Computed values

ordered In0.5Ga0.5P (P3m1, no. 156) by r²SCAN => cell volume per atom 23.1 Å³ per atom